At the LAK ΔSCF on r²SCAN geometries level, an O atom (neighbours Ga at 1.89 Å (which has 4 O), Zn at 1.91 Å (3 O), Ga at 2.03 Å (3 O); 2.69 Å from the defect) at an O vacancy (charge 0; the missing O was bonded to 2 Ga and 1 Zn; nearest metals Ga at 1.5 Å, Ga at 1.7 Å, Zn at 2.6 Å, Zn at 3.2 Å and Ga at 3.6 Å) in amorphous ternary oxide containing gallium and zinc in a mole ratio of 2 to 1 (remark: not checked against measurements; a learned potential made the glass) shows a core-level O 1s binding-energy shift (relative to its element's mean in the defect-free film) of 0.26 eV. According to HSE06 ΔSCF, an O atom (bonded to 2 Ge at 1.72 to 1.79 Å with an angle of 138°; 3.4 Å from the defect's centre; 0.5 Å into the amorphous GeO2 from the interface) at a Ge dangling bond (backed by three Ge) (charge -1; 0.5 Å into the Ge from the interface) in a stack of GeO2 film on the Ge(111) substrate (remark: atoms' shifts narrowly missed their lab check; one small model of the interface) has a core-level O 1s binding-energy shift (relative to the mean line inside the amorphous GeO2 without the defect) of -1.27 eV. At the RPBE ΔSCF on r²SCAN+rVV10 geometries level, an O atom (in C4MoO4; bonded to C) of reacted Mo(CO)6 (split into C4MoO4 (on Ti), C (on Ti), O (on Ti) and CO (on Ti)) on bare Ti(0001) surface (coverage 0.84 per nm²) (remark: not checked against measurements; other products may be lower; a charge-transfer final state, so the main line may lie higher) shows a core-level O 1s binding-energy shift (relative to O bonded to C in gaseous hexacarbonylmolybdenum, after adding the adsorbate-free surface's work function) of -3.31 eV. According to LAK ΔSCF on r²SCAN geometries, an O atom (bonded to 4 Hf at 2.14 to 2.25 Å; 3.6 Å from the defect's centre; 4.2 Å into the monoclinic HfO2(010) from the electrode's outer plane) at F on O's site (2.4 Å into the monoclinic HfO2(010) from the electrode's outer plane) in a stack of monoclinic HfO2(010) between Pt(111) electrodes (remark: atoms' shifts narrowly missed their lab check; one small model of the interface) has a core-level O 1s binding-energy shift (relative to the same atom without the defect) of 0.18 eV. At the PBEsol ΔSCF on r²SCAN geometries level, a pair made of a vacant oxygen site and tantalum on the zirconium site (Va(O)–Ta(Zr)) in baddeleyite (zirconium oxide) (charge -1, on the O site with 4 Zr at 2.15 to 2.27 Å, atom: O with 1 Ta at 2.01 Å and 2 Zr at 2.05 to 2.10 Å, 2.0 Å from the defect) (remark: such values missed their lab check) shows a core-level O 1s binding-energy shift (relative to the same site in the perfect crystal) of 0.19 eV and a core-level O 1s binding-energy shift (relative to the mean over O's sites in the perfect crystal) of -0.03 eV. At the r²SCAN ΔSCF on r²SCAN+rVV10 geometries level, an O atom (bonded to C, and to Ga of the surface; accepting an H bond from O) of intact adsorbed hexafluoroacetylacetone (enol) on bare, unpassivated (110) In0.5Ga0.5As (coverage 0.69 per nm²) (remark: not checked against measurements; the alloy is an ordered stand-in) shows a core-level O 1s binding-energy shift (relative to O bonded to C in gaseous Hhfac) of -2.62 eV, an initial-state part of the O 1s shift (relative to O bonded to C in gaseous Hhfac) of -0.70 eV and a final-state (screening) part of the O 1s shift (relative to O bonded to C in gaseous Hhfac) of -1.92 eV. At the HSE06 ΔSCF on r²SCAN geometries level, an O atom (neighbours Zn at 1.97 Å (which has 4 O), In at 2.14 Å (5 O), Zn at 2.20 Å (4 O), In at 2.29 Å (6 O)) in amorphous oxide with a metal composition of In:Ga:Zn = 2:1:3 (defect-free, quenched sample 4) (remark: not checked against measurements; a learned potential made the glass) shows a core-level O 1s binding-energy shift (relative to its element's mean in the defect-free film) of -0.48 eV. At the HSE06 ΔSCF on r²SCAN geometries level, an O atom (neighbours Ga at 1.91 Å (which has 6 O), Zn at 1.99 Å (5 O), In at 2.10 Å (6 O)) in amorphous In-Ga-Zn oxide (In:Ga:Zn = 1:4:1) (defect-free, quenched sample 4) (remark: not checked against measurements; a learned potential made the glass) shows a core-level O 1s binding-energy shift (relative to its element's mean in the defect-free film) of -1.01 eV. According to r²SCAN ΔSCF on r²SCAN+rVV10 geometries, an O atom (bonded to H and C) of intact adsorbed acetic acid on bare (100) face of diamond, reconstructed 2×1 with symmetric dimers (coverage 0.99 per nm²) (remark: not checked against measurements; a lower magnetic state wasn't used; at best metastable, as a reacted form is lower) has a core-level O 1s binding-energy shift (relative to O bonded to H and C in gaseous AcOH) of -2.45 eV, an initial-state part of the O 1s shift (relative to O bonded to H and C in gaseous AcOH) of -0.44 eV and a final-state (screening) part of the O 1s shift (relative to O bonded to H and C in gaseous AcOH) of -2.01 eV. According to HSE06 ΔSCF, an O atom (bonded to 3 Zr at 2.00 to 2.39 Å; 1.6 Å from the defect's centre; 2.0 Å into the amorphous ZrO2 from the interface) at an O vacancy (charge +1; spin moment 1 μB; 2.8 Å into the amorphous ZrO2 from the interface) in a stack of a-ZrO2/a-SiO2 stack (remark: atoms' shifts narrowly missed their lab check; one small model of the interface; the mean of any spin-split line; includes a wider rearrangement of the stack; atoms move off their sites) has a core-level O 1s binding-energy shift (relative to the same atom without the defect) of -0.34 eV. At the r²SCAN ΔSCF on HSE06 geometries level, an added O atom (bonded to 2 Si at 1.62 Å with an angle of 162°; 3.5 Å into the Si from the Si/SiO2 interface at the channel's upper face) at interstitial O (charge 0; 3.5 Å into the Si from the Si/SiO2 interface at the channel's upper face) in a stack of Si(001)/SiO2/HfO2 stack (remark: atoms' shifts narrowly missed their lab check; one small model of the interface; includes this model's interface dipole) shows a core-level O 1s binding-energy shift (relative to the mean line inside the amorphous SiO2 on the channel's upper face without the defect) of -1.46 eV. According to PBEsol ΔSCF on r²SCAN+rVV10 geometries, an O atom (bonded to C; O-C 1.17 Å; one of 3 alike) of intact adsorbed Mo(CO)6 on bare Pt(111) surface (coverage 0.94 per nm²) (remark: not checked against measurements; at best metastable, as a reacted form is lower) has a core-level O 1s binding-energy shift (relative to O bonded to C in gaseous hexacarbonylmolybdenum, after adding the adsorbate-free surface's work function) of -2.59 eV. According to r²SCAN ΔSCF, an O atom (of a hydroxyl; neighbours Ga at 1.96 Å (which has 5 O), Zn at 2.06 Å (3 O); H at 0.969 Å; 0.97 Å from the defect) at interstitial H (charge -1; as a hydroxyl; nearest metals Zn at 2.5 Å, Ga at 2.5 Å, Ga at 2.6 Å, Zn at 2.9 Å and Ga at 3.1 Å) in amorphous oxide with a metal composition of In:Ga:Zn = 1:2:1 (remark: a learned potential made the glass; it may ionize in a larger cell; metals trap two of the electrons, and in HSE06 such forms are almost never as stable as charge +1; includes a lasting rearrangement of the glass; without the cell's charged background, about 0.2 eV higher per unit of positive charge) has a core-level O 1s binding-energy shift (relative to its element's mean in the defect-free film) of 0.33 eV. At the r²SCAN ΔSCF on r²SCAN+rVV10 geometries level, an O atom (in O3; bonded to O, and to Si of the surface) of reacted O3 (turned into ClO3 (with Cl from the slab, on Si)) on α-cristobalite SiO2(101) with 4.9 Cl per nm² (coverage 0.61 per nm²) (remark: not checked against measurements; other products may be lower; less sure, as electrons probably drifted into a level that the hole pulls down) shows a core-level O 1s binding-energy shift (relative to O bonded to O in gaseous O3) of -3.38 eV and a final-state (screening) part of the O 1s shift (relative to O bonded to O in gaseous O3) of -2.35 eV. At the HSE06 ΔSCF on r²SCAN geometries level, a pair made of sulfur on the oxygen site and magnesium on the gallium site (S(O)–Mg(Ga)) in monoclinic gallia (charge +1, on the Ga site with 6 O at 1.94 to 2.07 Å and the O site with 3 Ga at 1.84 to 1.94 Å, atom: O with 1 S at 1.70 Å and 2 Ga at 1.96 to 2.18 Å, 1.7 Å from the defect) (remark: such values missed their lab check) shows a core-level O 1s binding-energy shift (relative to the same site in the perfect crystal) of 2.32 eV and a core-level O 1s binding-energy shift (relative to the mean over O's sites in the perfect crystal) of 2.09 eV. At the HSE06 ΔSCF on r²SCAN geometries level, an O atom (neighbours Ga at 1.77 Å (which has 4 O), Ga at 1.91 Å (4 O), Zn at 2.07 Å (4 O); 2.45 Å from the defect) at interstitial H (charge -1; as H on metal; nearest metals Zn at 1.7 Å, Ga at 1.7 Å, Zn at 2.5 Å, Zn at 2.9 Å and Zn at 3.1 Å) in amorphous oxide with a metal composition of In:Ga:Zn = 1:3:6 (remark: not checked against measurements; a learned potential made the glass; usually not the lowest form at this charge; without the cell's charged background, about 0.2 eV higher per unit of positive charge) shows a core-level O 1s binding-energy shift (relative to its element's mean in the defect-free film) of -0.43 eV.